[transition-state theory on optB88-vdW//r²SCAN+rVV10] clean TiN(100), H2O adsorbed on a full inhibitor layer of acetic acid (bound by AcOH → C2H3O2* + ½ H2; 5.6 per nm²), supercell area 1.78 nm², p_gas = 10 Pa (remark: r2SCAN+rVV10 missed its lab check on layers' densities and losses): log10(equilibrium coverage) of the molecularly adsorbed species at 250 °C, as a fraction of sites and with reactions neglected = -5.3
[r²SCAN with HSE06 band edges] cubic strontium titanium oxide (No. 221), W substitutional on Sr (W_Sr) (remark: a further charge may be stable): q_max (stable charge states) = 4 e, lower limit of the stable charge states = 1 e
[scalar-relativistic PBE0] isolated neutral Tc–Te diatomic system, lowest-energy state found, with respect to the isolated atoms (remark: not checked against measurements): interaction potential at an internuclear distance of 0.8 Å = 627.9 eV, interaction potential at an internuclear distance of 0.9 Å = 396.1 eV, interaction potential at an internuclear distance of 1 Å = 257.8 eV, interaction potential at an internuclear distance of 1.1 Å = 170.0 eV, interaction potential at an internuclear distance of 1.2 Å = 112.4 eV, interaction potential at an internuclear distance of 1.3 Å = 74.37 eV
[harmonic transition-state theory on RPBE//rev-vdW-DF2] Rh(CO)* dissociation into Rh* and CO* on O-precovered Rh(111) (7.9 O/nm²), supercell area of 1.01 nm² (remark: the layer rearranges into a higher form than its reference, and a lower one may exist; the search may have missed a lower arrangement of the layer): log10 of the forward rate constant in s⁻¹ at 200 °C = 3.1, log10 of the forward rate constant in s⁻¹ at 300 °C = 4.8, log10 of the forward rate constant in s⁻¹ at 400 °C = 6.0, log10 of the site-normalized backward rate constant in s⁻¹ at unit coverages, 300 °C = 5.9
[HSE06 (partly with r²SCAN force constants) + T-matrix and Boltzmann transport] alpha-beryllia, Cl substitutional on O (Cl_O), defect charge +1, conc. 1E20 cm-3, temp. 300 K, relaxation-time approx., w/o free-carrier scattering (remark: the same calculation in r2SCAN missed its lab check on dopants that give free carriers; the defect's scattering is probably a little low): phonon frequency at 50% cumulative lattice thermal conductivity = 8.2 THz, phonon mean free path Λ corresponding to a normalized cumulative thermal conductivity of 50% = 59 nm
[PBE0-D3(BJ)//ωB97X-D3(BJ)] fragmentation of an isolated AsH(SiH3) molecule into AsH⁻ and SiH3 upon electron attachment (remark: not checked against measurements): 0 K thermochemical limit for the reaction = 1.57 eV
[HSE] Gd–Ge co-doped polar o-phase ZrO2 (Pca2_1) with Gd on 12.5% and Ge on 6.25% of cation sites, compensated by vacancies on 3.12% of O sites, unstressed, one Zr26Gd4Ge2O62 special quasi-random structure, single-domain, long axis labelled 1, positive 3 along the polarization relative to the fluorite parent phase (remark: not checked against measurements; the polar phase is strongly distorted): e31 = 0.27 C/m2, e32 = -0.67 C/m2, e15 = 0.05 C/m2, e24 = 0.73 C/m2
[r²SCAN+rVV10] monolayer MoS2 with 5.7 S atoms per nm² each replaced by 2 O, 1.40 nm² supercell (remark: a rebuilt layer, which a real surface needn't reach): valence band maximum of the slab relative to vacuum = -7.18 eV, LUMO energy of the slab with respect to the vacuum level = -6.41 eV
[ωB97M-V without VV10//ωB97X-D3(BJ)] gaseous GeH(SiH3), name: hydrido(silyl)germanium: total dipole moment = 0.54 D
[RPBE//rev-vdW-DF2] adsorbate reaction HI* + F* ⟶ HF* + I* on the (110) surface of tungsten: E_act vs. separately adsorbed reactants = 0.14 eV
[ωB97M-V//ωB97X-D3(BJ)] gas-phase dissociative ionization e⁻ + AcOEt → CH3CHOC(O)CH3⁺ + H + 2 e⁻, parent molecule: ethyl acetate: 0 K thermochemical limit for the reaction = 10.68 eV
[r²SCAN-D4//ωB97X-D3(BJ)] gas-phase dissociative ionization e⁻ + Mg(NEtMe)(OH) → Mg(NEtMe) + OH⁺ + 2 e⁻ (remark: not checked against measurements): 0 K thermochemical limit for the reaction = 17.50 eV
[LAK on r²SCAN geometries] tantalum-doped β-Ga2O3 (C2/m) at a doping level of 6.3×10²⁰ cm⁻³ (1.67% of the gallium sites), r2SCAN cell dimensions of the dopant-free crystal, periodic neutral dopants on 6-coordinate sites with O ligands, spin-orbit effects excluded (remark: not checked against measurements): doping-induced valence band edge shift (aligned at the host cores) = -0.032 eV, band-unfolding weight of the VBM state = 97 %, Ta contribution to the valence band maximum = 0.0 %, energy of the minority-spin valence band edge relative to the majority-spin edge = 0.000 eV, CBM shift upon doping, with host-core alignment = -0.032 eV, Bloch spectral weight of the CB edge = 52 %
[r²SCAN+rVV10] short-circuited Pt(110)/Hf0.5Zr0.5O2(001)/Pt(110) capacitor with a polar Pca2_1 film, 8 cation planes thick, ordered alloy, fcc Pt strained to fit the film, abrupt single-domain model, polarization counted from cubic fluorite, polarized from bottom to top, with one O moved from the film's outermost layer into the electrode at the bottom interface, one per 79 Å², neutral cell, planes counted from the interface that the polarization points away from (remark: not checked against measurements; the electrode is strained by up to 5.7%; an electrode reconstructed; the defect is spread over several sites): layer-resolved defect-induced band shift vs. EF (cation layer 7) = -0.02 eV, layer-resolved defect-induced band shift vs. EF (cation layer 8) = -0.01 eV
[transition-state theory on r²SCAN+rVV10] amorphous HfO2 with 6.7 OH per 100 Å² of surface, reaction O-H* + Hf(NEtMe)4 → O-Hf(NEtMe)3* + HNEtMe (Hf(NEtMe)4 = tetrakis(ethylmethylamido)hafnium) at a full inhibitor layer of bis(dimethylamino)dimethylsilane (bound by SiMe2(NMe2)2 + H* → SiC4H12N* + C2H7N; 1.7 per nm²), supercell area 1.19 nm², p_gas = 10 Pa (remark: not checked against measurements; a surface atom is drawn up, over an unknown barrier; one patch of a glass that a learned potential made; with estimated vibrations): EA (Arrhenius) for volatile product desorption at 250 °C = 0.43 eV, base-10 logarithm of the Arrhenius A factor for release of the gaseous product from the surface, in s⁻¹, at 250 °C = 14.9, log10[k_des(product) (s⁻¹)] at 250 °C = 10.8
[HSE06-D3(BJ)//r²SCAN+rVV10] NH2/H-terminated AlN(10-10), with one NH2 per surface Al and one H per surface N, reaction N-H* + Sn(NMe2)4 → N-Sn(NMe2)3* + HNMe2 (first ligand exchange), 0.93 nm² supercell (remark: not checked against measurements): precursor-state adsorption energy before reaction (negative = bound) = -0.94 eV, E_rxn (separated products vs. separated reactants) = -0.58 eV, best-site reaction energy including product desorption, from separated reactants to separated products (best of the sites found) = -0.89 eV, energy of the adsorbed products relative to the separated reactants, before desorption = -0.55 eV, desorption energy of the gas-phase product = -0.03 eV
[transition-state theory on HSE06-D3(BJ)//r²SCAN+rVV10 with a CCSD(T) cluster correction] H-terminated Si(110) except at the reaction site, reaction H2Se(g) → SeH* + H* (dissociative adsorption) at two bonded surface atoms (bare Si and bare Si), 1.25 nm² supercell (remark: r2SCAN+rVV10 missed its lab check on barriers): log rate (base 10, s⁻¹ per free site) with the gas at 1 Torr as the initial state, at 1000 °C = 4.5, log k (base 10, s⁻¹) referenced to the adsorbed state, T = 400 °C = 11.8, log k (base 10, s⁻¹) referenced to the adsorbed state, T = 600 °C = 11.9, log k (base 10, s⁻¹) referenced to the adsorbed state, T = 800 °C = 12.0, log k (base 10, s⁻¹) referenced to the adsorbed state, T = 1000 °C = 12.1
[r²SCAN+rVV10] a free-standing (100) film of 8 cation layers cut from tetragonal (P42/nmc) ZrO2, indexed on a 3.6 × 3.6 × 5.2 Å cell, with 1 H2O taken up on each face per 37 Å² cell (remark: not checked against measurements): bulk energy difference ΔE, parent phase minus monoclinic (P21/c) phase = 60.9 meV per cation
[transition-state theory on rev-vdW-DF2//r²SCAN+rVV10] clean Mo(110), reaction MoO2Cl2 → MoO2Cl2* (between the inhibitors) at a full inhibitor layer of trimethoxy(propyl)silane (bound by Si(nPr)(OMe)3 → SiC5H13O2* + CH2O* + ½ H2; 2.0 per nm²), supercell area 1.54 nm², p_gas = 10 Pa (remark: not checked against measurements; from a constrained structure, not a true saddle; the adsorbed precursor is ionized, so this holds only at about one per cell; the top may be a constrained point on the way into the layer; with estimated vibrations): log10(r_net / s⁻¹) per site at 250 °C, competing reactions neglected = 4.2, log10(r_net / s⁻¹) per site at 400 °C, competing reactions neglected = 3.7, log10(r_net / s⁻¹) per site at 550 °C, competing reactions neglected = 3.1
[PBEsol on rescaled r²SCAN geometries] MoSi2 (molybdenum disilicide) (No. 139), unsupported 0.78-nm-thick nanosheet with (001) faces, made, conduction along [110] at 300 K, slab of 6 atomic layers cleaved to leave Si 1.29 Å above the underlying Mo plane on each face, ordered array of 9.7 H adatoms per nm² on the upper face (remark: not checked against measurements): ballistic conductance per width G/W at -0.2 eV relative to the Fermi level = 4.72 G₀/nm, ballistic conductance per width G/W at -0.1 eV relative to the Fermi level = 5.30 G₀/nm, ballistic conductance per width G/W at +0.1 eV relative to the Fermi level = 7.09 G₀/nm, ballistic conductance per width G/W at +0.2 eV relative to the Fermi level = 5.80 G₀/nm
[PBEsol on HSE06 geometries] rutile titania (No. 136), pair made of a H interstitial defect and a H interstitial defect (H_i–H_i), charge 0, spin 1, about C1 symmetry, nucleus: Ti with 6 O at 1.98 to 2.04 Å, with the most spin (remark: hardly checked against measurements for such a metal; the orbital term is left out, and may be large): A_dip(⁴⁷Ti) (A∥ = A_iso + 2A_dip) = 3.25 MHz
[DFT-LDA] α-PbO2-type TiO2 with 1 Be for Ti and 2 Ta for Ti in 8 formula units, lowest arrangement found, stress-free (remark: the same calculation in r2SCAN+rVV10 missed its lab check; the rutile cell is partly reconstructed; the α-PbO2-type cell is partly reconstructed; these methods wrongly put other TiO2 phases below rutile; the α-PbO2-type cell's phonons weren't tested): total energy referenced to the rutile polymorph = -2.5 meV per formula unit
[transition-state theory on r²SCAN+rVV10] amorphous SiO2 with 4.1 OH per 100 Å² of surface, reaction O-H* + MoO2Cl2 → O-MoO2Cl* + HCl at a full inhibitor layer of 1,2,4-triazole (bound by triazole + OH* → C2H2N3* + H2O; 3.4 per nm²), less one molecule per cell,, supercell area 1.45 nm², p_gas = 10 Pa (remark: not checked against measurements; one patch of a glass that a learned potential made; the slab has a lower form; with estimated vibrations): Arrhenius activation energy of the reaction from the adsorbed state at 400 °C = 0.92 eV, log10(A / s⁻¹) for the reaction from the adsorbed state at 400 °C = 13.2, log10 of the rate constant from the adsorbed state in s⁻¹ at 400 °C = 6.4, log10 of the reactive uptake coefficient at 400 °C = -3.2
[PBEsol ΔSCF on r²SCAN geometries] a-Al2O3 between tungsten (110) contacts, O atom (bonded to 3 Al at 1.85 to 1.86 Å; 4.0 Å into the amorphous Al2O3 from the electrode's outer plane) in a stack (remark: atoms' shifts narrowly missed their lab check; one small model of the interface; the stack has a lower, rebuilt form; the oxide's binding energies are probably too high): O 1s binding energy relative to the Fermi level, calibrated to one measured line = 531.86 eV